C<sub>8</sub>Pb<sub>7</sub>Si in P3m1
functional: WC
density of states within about 0.4 eV of the Fermi energy: 0.216 states/eV per atom

Cu<sub>9</sub>NiPt<sub>2</sub> in P4/mmm
functional: r2SCAN
remark: doubtful
density of states within about 0.4 eV of the Fermi energy: 0.437 states/eV per atom

NbMo3S8 in Imm2
functional: GFN1-xTB (tight binding)
density of states within about 0.4 eV of the Fermi energy: 0.313 states/eV per atom

CoGa<sub>3</sub> in P4<sub>2</sub>/mnm, -1% uniaxial strain along [100]
functional: PBE
density of states within about 0.4 eV of the Fermi energy: 0.389 states/eV per atom
ΔE vs. the undeformed cell: 0.841 meV atom⁻¹
σ<sub>uniaxial</sub> (tensile > 0): -1.660 GPa